CaAg2GeS4 in I-42m was studied in hybrid DFT (HSE06), where its calculated band gap Eg equals 2.44 eV.

Within DFT (r2SCAN), RbGdTiO4 in P-421m is found to have a calculated band gap Eg of 2.73 eV.